When RbAgBi2Se4 (R-3m, rhombohedral) is calculated with r2SCAN+rVV10, the volume is 27.9 Å³ per atom.
When NaThFeH5 (Imm2) is calculated with HSE06, the calculated electronic band gap is 0.82 eV.